DFT results

Ti3RhN (Cmcm) was studied in DFT (r2SCAN), where its Ti 3d electron count per atom (filled states) equals 2.7, its mean energy of the filled titanium 3d states measured from the Fermi level equals -2.16 eV, its Rh 4d electron count per atom (filled states) equals 8.3, its mean energy of the filled rhodium 4d states measured from the Fermi level equals -3.22 eV, its N 2p electron count per atom (filled states) equals 4.2 and its mean energy of the filled nitrogen 2p states measured from the Fermi level equals -5.33 eV.

Within r2SCAN+rVV10, CsSnI4 (Cmcm) is found to have a Cs 5p electron count per atom (filled states) of 6.0, a mean energy of the filled cesium 5p states measured from the Fermi level of -8.26 eV, a Sn 5s electron count per atom (filled states) of 1.6, a mean energy of the filled tin 5s states measured from the Fermi level of -6.96 eV, a Sn 5p electron count per atom (filled states) of 2.0 and an I 5p electron count per atom (filled states) of 5.3.

ZnSc2Te4 (Fd-3m) was studied in r2SCAN+rVV10, where its Te 5p electron count per atom (filled states) equals 4.8 and its mean energy of the filled tellurium 5p states measured from the Fermi level equals -2.46 eV.

Within DFT (r2SCAN), MgRh$_5$Ga$_4$ (P4/mmm, #123) is found to have a Rh 4d electron count per atom (filled states) of 8.5, a mean energy of the filled rhodium 4d states measured from the Fermi level of -2.91 eV, a Ga 4s electron count per atom (filled states) of 1.0, a mean energy of the filled gallium 4s states measured from the Fermi level of -8.04 eV, a Ga 4p electron count per atom (filled states) of 2.1 and a mean energy of the filled gallium 4p states measured from the Fermi level of -4.63 eV.

MgCd2S3 (Imm2) was studied in DFT (r2SCAN), where its Cd 4d electron count per atom (filled states) equals 10, its VBM-referenced center of mass of the occupied Cd 4d partial DOS equals -7.33 eV, its S 3p electron count per atom (filled states) equals 5.3 and its VBM-referenced center of mass of the occupied S 3p partial DOS equals -1.78 eV.

Within r2SCAN+U+rVV10, Ca$_4$Cu$_3$Am$_2$O$_8$Cl$_4$ (I4/mmm, #139) is found to have a Cu 3d electron count per atom (filled states) of 9.3, a mean energy of the filled copper 3d states measured from the Fermi level of -4.83 eV, an Am 6d electron count per atom (filled states) of 1.2, a mean energy of the filled americium 6d states measured from the Fermi level of -4.61 eV, an Am 5f electron count per atom (filled states) of 6.2 and a mean energy of the filled americium 5f states measured from the Fermi level of -0.87 eV.

Within DFT (r2SCAN), Mn$_4$ZnAlC$_2$ (P$\bar{6}$m2, #187) is found to have a Mn 3d electron count per atom (filled states) of 5.6, a mean energy of the filled manganese 3d states measured from the Fermi level of -2.89 eV, a Zn 3d electron count per atom (filled states) of 10, a mean energy of the filled zinc 3d states measured from the Fermi level of -7.23 eV, an Al 3p electron count per atom (filled states) of 2.4 and a mean energy of the filled aluminum 3p states measured from the Fermi level of -3.85 eV.

Within DFT (r2SCAN), InSe$_2$ (Cmcm, #63) is found to have an In 5s electron count per atom (filled states) of 1.0, a mean energy of the filled indium 5s states measured from the Fermi level of -5.74 eV, an In 5p electron count per atom (filled states) of 1.6, a Se 4p electron count per atom (filled states) of 4.4 and a mean energy of the filled selenium 4p states measured from the Fermi level of -2.52 eV.

Within DFT (r2SCAN), La$_6$CoRu$_2$Au (R3, #146) is found to have a La 5d electron count per atom (filled states) of 2.1, a mean energy of the filled lanthanum 5d states measured from the Fermi level of -1.73 eV, a La 4f electron count per atom (filled states) of 0.2, a mean energy of the filled lanthanum 4f states measured from the Fermi level of -1.49 eV, a Co 3d electron count per atom (filled states) of 8.0 and a mean energy of the filled cobalt 3d states measured from the Fermi level of -1.49 eV.

Within r2SCAN+rVV10, C$_3$H$_{11}$NO$_7$P$_2$Zn (P$\bar{1}$, #2) is found to have a N 2p electron count per atom (filled states) of 3.0, a VBM-referenced center of mass of the occupied N 2p partial DOS of -6.12 eV, a H 1s electron count per atom (filled states) of 0.6, a VBM-referenced center of mass of the occupied H 1s partial DOS of -5.23 eV, a Zn 3d electron count per atom (filled states) of 9.9 and a VBM-referenced center of mass of the occupied Zn 3d partial DOS of -3.73 eV.

Within DFT (r2SCAN), Ga$_5$Al (Cmmm, #65) is found to have a Ga 4s electron count per atom (filled states) of 1.2, a mean energy of the filled gallium 4s states measured from the Fermi level of -5.30 eV, a Ga 4p electron count per atom (filled states) of 1.8, a mean energy of the filled gallium 4p states measured from the Fermi level of -4.50 eV, an Al 3p electron count per atom (filled states) of 1.8 and a mean energy of the filled aluminum 3p states measured from the Fermi level of -4.75 eV.

Within DFT (r2SCAN), TiVGeC (P$\bar{6}$m2, #187) is found to have a Ge 4p electron count per atom (filled states) of 2.9, a mean energy of the filled germanium 4p states measured from the Fermi level of -3.52 eV, a C 2p electron count per atom (filled states) of 3.3 and a mean energy of the filled carbon 2p states measured from the Fermi level of -4.14 eV.